{"formula": "orthorhombic barium carbonate", "sg": "No. 62", "xc": "DFT (r2SCAN)", "nearest neighbours (C–O) [Å]": 1.29, "nearest neighbours (Ba–O) [Å]": 2.74}
{"formula": "Mn3Pt5", "sg": "Cmmm", "xc": "DFT (r2SCAN)", "nearest neighbours (Mn–Pt) [Å]": 2.68}
{"formula": "La8SbP3Te4", "sg": "No. 166", "xc": "r2SCAN+rVV10", "nearest neighbours (La–P) [Å]": 3.01, "nearest neighbours (La–Sb) [Å]": 3.14, "nearest neighbours (La–Te) [Å]": 3.20}
{"formula": "Sr7Ge6", "sg": "No. 62", "xc": "DFT (r2SCAN)", "nearest neighbours (Ge–Ge) [Å]": 2.53, "nearest neighbours (Sr–Ge) [Å]": 3.12}
{"formula": "Au3PtHf2", "sg": "No. 99", "xc": "DFT (r2SCAN)", "nearest neighbours (Hf–Au) [Å]": 2.82, "nearest neighbours (Hf–Pt) [Å]": 2.82, "nearest neighbours (Pt–Au) [Å]": 2.85, "nearest neighbours (Au–Au) [Å]": 2.88}
{"formula": "Zr2CBi", "sg": "No. 160", "xc": "DFT (r2SCAN)", "nearest neighbours (Zr–C) [Å]": 2.32, "nearest neighbours (Zr–Bi) [Å]": 3.12}
{"formula": "TaNaSeS", "sg": "No. 186", "xc": "DFT (r2SCAN)", "nearest neighbours (Ta–S) [Å]": 2.51, "nearest neighbours (Ta–Se) [Å]": 2.61, "nearest neighbours (Na–S) [Å]": 2.79}
{"formula": "In5NaS8", "sg": "No. 216", "xc": "DFT (r2SCAN)", "nearest neighbours (In–S) [Å]": 2.54, "nearest neighbours (Na–S) [Å]": 2.56}